Computed values

Formula  System  Theory  Remark  Local s spin magnetization inside the PAW sphere [electrons]  α minus β p-electron population in the atom's PAW sphere [electrons]  n_d↑ − n_d↓ in the atom's PAW sphere [electrons]
InGaZnO4 (amorphous, low density, 4.75 g/cm³)  In atom (neighbours O at 2.03, 2.07, 2.12, 2.19 and 2.27 Å; nearest metal Zn at 2.98 Å; 4.43 Å from the defect) at interstitial H (charge 0; as H on metal; nearest metals Zn at 1.6 Å, Ga at 3.5 Å, Ga at 4.1 Å, Ga at 4.2 Å and In at 4.4 Å)  r2SCAN  a learned potential made the glass; this form is never the stable one in HSE06  -0.003  -0.001  0.002